LiNbO3-type TiMgO3, -1% biaxial strain parallel to (0001)
functional: HLE16
m_h* (harmonic average over directions): 2.327 mₑ

C5H8O3 in #15
functional: rVV10
remark: doubtful
m_h* (harmonic average over directions): 2.738 mₑ

C6H4ClNO in #4, ε_biax = +2% in the (100) plane, all other strains zero
functional: r²SCAN+D4
remark: doubtful
m_h* (harmonic average over directions): 3.633 mₑ

C3IN in #11
functional: r2SCAN
remark: doubtful
m_h* (harmonic average over directions): 1.857 mₑ

delafossite InCuO2
functional: r²SCAN+D3(BJ)+SOC
remark: doubtful
m_h* (harmonic average over directions): 3.366 mₑ

CaSnCd2O4 (calcium tin cadmium oxide) in #39
functional: r2SCAN
m_h* (harmonic average over directions): 0.385 mₑ

Al2TiO5 (aluminum titanium oxide) in #58, at 5 GPa
functional: MS2
remark: doubtful
m_h* (harmonic average over directions): 3.589 mₑ

CdK2GeSe3S in #36
functional: PBEsol
m_h* (harmonic average over directions): 0.903 mₑ
energy per atom referenced to the Cm atomic arrangement: -1.059 meV per atom